Computed values

OFR2 run on CrMoNPdW (Pmmm, orthorhombic) (remark: doubtful: it includes the strain energy of another functional's geometry) finished: energy of mixing ΔE_mix (reference states: Mo2CrPdN and W2CrPdN, both in space group P4/mmm) = -1.126 meV/atom